crystal	symmetry	theory	a-axis length [Å]	c-axis lattice parameter [Å]	crystallographic density D_x [g/cc]	nearest-neighbor distance averaged over all atoms [Å]	shortest interatomic distance [Å]	experiment
IGZO	R3m, #160	GGA-PBEsol	3.318	25.80	6.359	1.985	1.915	InGaZnO4 (R-3m): density 6.1 g/cm³ (single crystal, epitaxial film, X-ray reflectivity)